Calculated properties

crystal	space group	case	method	remark	result
zinc(II) oxide	-	Pd at the Zn position (PdZn)	HSE06	-	most positive stable charge state 1 e
alpha-quartz silicon dioxide	P3$_2$21	C interstitial defect (C$_{\mathrm{i}}$)	r²SCAN with HSE06 band edges	a lower state may be missing; the carriers may be the host's own; a charge may not be stable	most positive stable charge state 4 e
zircon-type hafnium orthosilicate	-	Ta at the Hf position (TaHf)	r²SCAN with HSE06 band edges	this method missed its lab check	most positive stable charge state 1 e; lowest stable charge state -1 e
CuAu-I Ga$_{0.5}$Al$_{0.5}$As	-	W at the Ga position (WGa), an ordered alloy	HSE06	-	most positive stable charge state 1 e
α-Ga2O3	R-3c	Mn on Ga's site	r²SCAN with HSE06 band edges	a charge may not be stable; the carriers may be the host's own; this method missed its lab check	most positive stable charge state 3 e
YAl$_3$N$_4$	Cm	Na interstitial defect (Na$_{\mathrm{i}}$), an ordered alloy	DD-RSH-CAM	a lower state may be missing; a further charge may be stable; this method missed its lab check	most positive stable charge state 1 e; lowest stable charge state 0.00 e
ordered In$_{0.75}$Al$_{0.25}$As	P-43m	Ta at the Al position (TaAl), an ordered alloy	HSE06	-	most positive stable charge state 2 e; lowest stable charge state 0.00 e
1T-HfS2	P-3m1	Nb on Hf's site	r²SCAN+rVV10 with HSE06 band edges	this method missed its lab check	most positive stable charge state 1 e; lowest stable charge state -1 e
aluminium nitride	-	Ru at the Al position (RuAl)	HSE06	-	most positive stable charge state 2 e
anatase titania	-	H interstitial defect (H$_{\mathrm{i}}$)	DD-RSH-CAM	this method missed its lab check	most positive stable charge state 1 e; lowest stable charge state 0.00 e
Si on Mo's site in free-standing monolayer 2H-MoTe2	-	-	HSE06	-	maximum stable charge state 1 e; most negative stable charge state -1 e
sellaite (magnesium difluoride)	-	Hf at the Mg position (HfMg)	HSE06	-	most positive stable charge state 2 e; lowest stable charge state -1 e
beta-Si3N4	P63/m	Pt on Si's site	DD-RSH-CAM	a charge may not be stable; the carriers may be the host's own	most positive stable charge state 2 e
2H-WS2	P63/mmc	Ge on W's site	HSE06	-	most positive stable charge state 0.00 e; lowest stable charge state -2 e
3R-molybdenum(IV) sulfide	R3m	B at the Mo position (BMo)	r²SCAN+rVV10 with HSE06 band edges	this method missed its lab check	most positive stable charge state 0.00 e; lowest stable charge state -2 e
ordered In$_{0.125}$Al$_{0.875}$N	Cm	Ag interstitial defect (Ag$_{\mathrm{i}}$), an ordered alloy	DD-RSH-CAM	a lower state may be missing; a further charge may be stable; this method missed its lab check	most positive stable charge state 2 e; lowest stable charge state -1 e
bixbyite indium sesquioxide	-	Cl interstitial defect (Cl$_{\mathrm{i}}$)	HSE06	a lower state may be missing; a further charge may be stable; this method missed its lab check	most positive stable charge state 3 e; lowest stable charge state -1 e
4H-carborundum	-	K at the Si position (KSi), on the 2a site with 4 C neighbours at a mean 1.88 Å	r²SCAN with HSE06 band edges	-	most positive stable charge state 1 e; lowest stable charge state -3 e
zinc-blende InP	F-43m	interstitial Pd	HSE06	a lower state may be missing; a further charge may be stable; this method missed its lab check	most positive stable charge state 1 e; lowest stable charge state 0.00 e
zinc-blende Ge$_{0.5}$Si$_{0.5}$	-	Rh at the Si position (RhSi)	DD-RSH-CAM	-	most positive stable charge state 1 e; lowest stable charge state -1 e
ordered Ga$_{0.125}$Al$_{0.875}$N	Cm	Sn at the Ga position (SnGa), an ordered alloy	DD-RSH-CAM	this method missed its lab check	most positive stable charge state 1 e; lowest stable charge state -1 e
elemental silicon	-	Na interstitial defect (Na$_{\mathrm{i}}$)	DD-RSH-CAM	a lower state may be missing; this method missed its lab check	most positive stable charge state 1 e; lowest stable charge state 0.00 e
YAG (yttrium aluminum garnet)	Ia-3d	Si at the Al position (SiAl), on the 24d site with 4 O neighbours at a mean 1.77 Å	HSE06	a further charge may be stable; this method missed its lab check	most positive stable charge state 1 e; lowest stable charge state 0.00 e
monoclinic zirconium oxide	P2$_1$/c	Ta interstitial defect (Ta$_{\mathrm{i}}$)	HSE06	a lower state may be missing; a further charge may be stable; this method missed its lab check	most positive stable charge state 5 e; lowest stable charge state 0.00 e
hexagonal cadmium(II) selenide	-	Cu at the Cd position (CuCd)	r²SCAN+rVV10 with HSE06 band edges	a further charge may be stable; this method missed its lab check	most positive stable charge state 0.00 e; lowest stable charge state -1 e
tetragonal rutile stannic oxide	-	Mg interstitial defect (Mg$_{\mathrm{i}}$)	HSE06	a further charge may be stable; a lower state may be missing; this method missed its lab check	most positive stable charge state 2 e; lowest stable charge state 0.00 e
2H-tungsten(IV) selenide	-	Zn interstitial defect (Zn$_{\mathrm{i}}$)	r²SCAN+rVV10 with HSE06 band edges	a further charge may be stable; a lower state may be missing	most positive stable charge state 2 e; lowest stable charge state 0.00 e
ordered Sc$_{0.125}$Al$_{0.875}$N	Cm	Hf at the Al position (HfAl), an ordered alloy, on the 2a site with 4 N neighbours at a mean 1.91 Å	HSE06	a lower state may be missing; a further charge may be stable; this method missed its lab check	most positive stable charge state 1 e; lowest stable charge state -1 e
ferroelectric orthorhombic hafnium dioxide	-	vanadium at the Hf position	DD-RSH-CAM	this method missed its lab check	most positive stable charge state 1 e
tetragonal stannous oxide	-	Ta interstitial defect (Ta$_{\mathrm{i}}$)	DD-RSH-CAM	a lower state may be missing; a charge may not be stable; this method missed its lab check	most positive stable charge state 3 e
Al7BN8	Cm	interstitial P, an ordered alloy	DD-RSH-CAM	a lower state may be missing; a further charge may be stable; this method missed its lab check	most positive stable charge state 3 e; lowest stable charge state -3 e
germanium	-	Ni on a lattice site (NiGe)	DD-RSH-CAM	a further charge may be stable; this method missed its lab check	most positive stable charge state 0.00 e